DFT results

Q: What does HSE06 on r²SCAN geometries give for the 96 O atoms in a-InGaZnO₄ model prepared by cooling at 3 K/ps (defect-free, quenched sample 4) (remark: such values missed their lab check; a learned potential made the glass)?
A: The mean size of the quadrupole coupling C_Q of ¹⁷O (over all) is 3.72 MHz, the mean size of the quadrupole coupling C_Q of ¹⁷O (over the 44 bonded to 3 metals) is 5.03 MHz and the mean size of the quadrupole coupling C_Q of ¹⁷O (over the 51 bonded to 4 metals) is 2.63 MHz.

Task: estimate the HSE06 on r²SCAN geometries result for the 98 O atoms in amorphous indium gallium zinc oxide with an atomic ratio of In:Ga:Zn = 2:2:1 (defect-free, quenched sample 7) (remark: such values missed their lab check; a learned potential made the glass).
Answer: mean size of the quadrupole coupling C_Q of ¹⁷O (over all) 3.97 MHz, mean size of the quadrupole coupling C_Q of ¹⁷O (over the 55 bonded to 3 metals) 4.96 MHz and mean size of the quadrupole coupling C_Q of ¹⁷O (over the 43 bonded to 4 metals) 2.71 MHz

Q: What does r²SCAN with semicore states give for amorphous indium gallium zinc oxide with an atomic ratio of In:Ga:Zn = 2:1:1 (defect-free) (remark: such values missed their lab check; a learned potential made the glass)?
A: The mean size of the quadrupole coupling C_Q of ¹⁷O (mean over 7 quenched samples) is 3.55 MHz, the mean size of the quadrupole coupling C_Q of ¹⁷O (lowest of 7 quenched samples) is 3.32 MHz, the mean size of the quadrupole coupling C_Q of ¹⁷O (highest of 7 quenched samples) is 3.79 MHz, the scatter (1σ) of the mean size of the quadrupole coupling C_Q of ¹⁷O (over 7 quenched samples) is 0.18 MHz, the mean size of the quadrupole coupling C_Q of ⁶⁷Zn (mean over 7 quenched samples) is 23.4 MHz and the mean size of the quadrupole coupling C_Q of ⁶⁷Zn (lowest of 7 quenched samples) is 20.6 MHz.

Task: estimate the r²SCAN result for the 81 O atoms in amorphous InZnO_x (In/Zn = 1/3) (defect-free, quenched sample 4) (remark: such values missed their lab check; a learned potential made the glass).
Answer: mean size of the quadrupole coupling C_Q of ¹⁷O (over all) 2.38 MHz, mean size of the quadrupole coupling C_Q of ¹⁷O (over the 6 bonded to 3 metals) 3.65 MHz, mean size of the quadrupole coupling C_Q of ¹⁷O (over the 71 bonded to 4 metals) 2.30 MHz and mean size of the quadrupole coupling C_Q of ¹⁷O (over the 4 bonded to 5 metals) 1.93 MHz